{"compound": "NaTbGeO4", "space_group": "Pnma", "method": "r2SCAN", "volume [Å³/atom]": 14.0}